Calculated properties

SiH₂OC(CH₃)(CHC(CH₃)(O))* → acac* + SiH₂* on Ru(0001), acac: acetylacetonate | r2SCAN+rVV10//rev-vdW-DF2 (remark: the same calculation in rev-vdW-DF2 missed its lab check) | activation energy from the adsorbed reactant: 0.56 eV
the reaction SiI* → I* + Si* on Mo(321) | rev-vdW-DF2 (remark: this method missed its lab check; the saddle is mainly another motion than the bond's breaking) | activation energy from the adsorbed reactant: 0.10 eV